The (001) surface of BaIn3Bi2 (C2/m) (7.9 Å film) was studied in GGA-PBEsol, where its surface energy σ equals 0.36 J/m2.

Within mBEEF, the (001) surface of Pt8In (I4/mmm) (7.9 Å film) (remark: doubtful: it includes the strain energy of another functional's geometry) is found to have a surface energy σ of 1.82 J/m2.

Within r2SCAN+rVV10, the (110) surface of Ba2Nb2O7 (C2/m) (12.4 Å film) is found to have a surface energy σ of 0.57 J/m2.

Within SCAN+rVV10, the (100) surface of TiWO3 (C2/m, monoclinic) (thickness t = 20.8 Å) (remark: doubtful: it includes the strain energy of another functional's geometry) is found to have a surface energy σ of 1.53 J/m2.

Within rev-vdW-DF2, the (110) surface of magnesium germanium nitride (MgGeN2) (I-42d, tetragonal) (thickness t = 5.0 Å) (remark: doubtful: it includes the strain energy of another functional's geometry) is found to have a surface energy σ of 1.97 J/m2.

Within HSE, the (001) surface of Nb6Mo5Al (Immm, orthorhombic) (thickness t = 13.6 Å) (remark: doubtful: it includes the strain energy of another functional's geometry) is found to have a surface energy σ of 2.99 J/m2.

The (11-20) surface of Rh4Co (R-3m) (6.6 Å film) was studied in r2SCAN+rVV10 (remark: doubtful: it includes the strain energy of another functional's geometry), where its surface energy σ equals 2.80 J/m2.

The (001) surface of tetragonal sodium tetrahydroborate (P42/nmc, tetragonal) (thickness t = 11.6 Å) was studied in vdW-DF-C09 (remark: doubtful: it includes the strain energy of another functional's geometry), where its surface energy σ equals 0.34 J/m2.

Within MACE-MPA-0 (machine-learned potential), the (110) surface of AgP3O8 (C2/m, monoclinic) (thickness t = 8.2 Å) is found to have a surface energy σ of -0.17 J/m2.

The (010) surface of Y2Al (Pnma, orthorhombic) (thickness t = 7.6 Å) was studied in r²SCAN, where its surface energy σ equals 1.20 J/m2.

The (110) surface of CaAuAgIn (F-43m) (9.8 Å film) was studied in optB88-vdW (remark: doubtful: it includes the strain energy of another functional's geometry), where its surface energy σ equals 0.84 J/m2.

The (001) surface of RuAsSe (P21/c, monoclinic) (thickness t = 14.1 Å) was studied in HISS (remark: doubtful: it includes the strain energy of another functional's geometry), where its surface energy σ equals 1.18 J/m2.

The (010) surface of potassium hexafluoroarsenate (KAsF6) (C2/m, monoclinic) (thickness t = 11.5 Å) was studied in r²SCAN, where its surface energy σ equals 0.09 J/m2.

Within HSE, the (001) surface of AuAl (P4/nmm, tetragonal) (thickness t = 21.0 Å) (remark: doubtful: it includes the strain energy of another functional's geometry) is found to have a surface energy σ of 0.96 J/m2.

Within MACE-MPA-0 (machine-learned potential), the (101) surface of V2Sn (I4/mmm, tetragonal) (thickness t = 6.1 Å) is found to have a surface energy σ of 1.64 J/m2.

Within HSE, the (001) surface of Ba3CaMg (Cmcm, orthorhombic) (thickness t = 9.3 Å) (remark: doubtful: it includes the strain energy of another functional's geometry) is found to have a surface energy σ of 0.33 J/m2.

Within HSE, the (001) surface of PdAu3Sn6 (P21/c) (14.4 Å film) (remark: doubtful: it includes the strain energy of another functional's geometry) is found to have a surface energy σ of 0.71 J/m2.

Within r2SCAN+rVV10, the (11-20) surface of CoAu2AgIn (P3m1, trigonal) (thickness t = 8.7 Å) (remark: doubtful: it includes the strain energy of another functional's geometry) is found to have a surface energy σ of 1.16 J/m2.

Within r2SCAN+rVV10, the (110) surface of Mg2NbIr (F-43m, cubic) (thickness t = 4.5 Å) (remark: doubtful: it includes the strain energy of another functional's geometry) is found to have a surface energy σ of 1.66 J/m2.

Within MACE-MPA-0 (machine-learned potential), the (110) surface of Zr3ZnIn2 (P4/mmm) (8.7 Å film) is found to have a surface energy σ of 1.32 J/m2.

The (110) surface of bismuth niobate (BiNbO4) (Cmc21, orthorhombic) (thickness t = 7.6 Å) was studied in LDA (remark: doubtful: it includes the strain energy of another functional's geometry), where its surface energy σ equals 0.72 J/m2.

Within r²SCAN, the (110) surface of FeIr2Ni8 (C2/m, monoclinic) (thickness t = 6.8 Å) (remark: doubtful) is found to have a surface energy σ of 2.75 J/m2.

Within LDA, the (100) surface of HfNb2Si2 (P4/mbm, tetragonal) (thickness t = 10.2 Å) (remark: doubtful: it includes the strain energy of another functional's geometry) is found to have a surface energy σ of 2.95 J/m2.

Within SOGGA, the (110) surface of PtCu2Al (F-43m, cubic) (thickness t = 6.3 Å) (remark: doubtful: it includes the strain energy of another functional's geometry) is found to have a surface energy σ of 1.78 J/m2.